- AgGaTe2 (R3m): HSE06 (remark: doubtful: the average over energy may be far from the value at the Fermi level itself, and can even change the other way) density of states N(E) averaged over approximately EF ± 0.4 eV 0.132 states/eV per atom
- HfSHBr (R3m), free-standing 2D crystal, number of layers: 2: MS1 (remark: doubtful) ionization potential (IP) 6.87 eV
- Ti5C4O (Immm): PBEsol+DMFT largest long-lived d-shell local moment in the paramagnetic state 0.041 Bohr magnetons, highest instantaneous on-site magnetic moment of the d electrons 1.508 Bohr magnetons, mass enhancement m*/m 1.113
- Ca6AuAg (I4/mmm), (100) slab, 7.8 Å thick: optB88-vdW (remark: doubtful) density of states N(E) averaged over approximately EF ± 0.2 eV 0.996 states/eV per atom
- ordered Sn0.5Ge0.5S0.75Se1.25 (Pm), free-standing 2D crystal, number of layers: 3: HSEsol calculated Eg (direct) 1.018 eV
- LaRh2B2N (I4/mmm): HSE06 calculated E_gap 0.00 eV
- HfSnGe2O8 (Cmmm), (100) surface, 9.7 Å film: HISS+SOC calculated E_gap 3.26 eV
- GaTaO4 (Pnc2), (010) surface, 11.6 Å film: PBEsol surface energy σ 1.89 J/m²